First-principles data

Compound; Space group; Functional; Volume, as a learned potential alone relaxes it [Å³ per atom]; Formation energy, as a learned potential alone relaxes it [eV per atom]; Energy above rivals, as a learned potential alone relaxes it [meV per atom]
Al5Mg2; #191; a learned potential, which relaxed it where DFT didn't; 18.24; 0.040; 54